We ran r²SCANh on strontium titanium tin oxide (Sr2TiSnO6) in Fm-3m and found that its calculated least direct gap is 4.54 eV, its density is 5.80 g/cm³ and its energy above competing phases is 15 meV/atom.

We ran DFT-PBE on AgBaPrSe3 in Cmcm (remark: 4f moments left out) and found that its net moment is 0.00 μB/atom.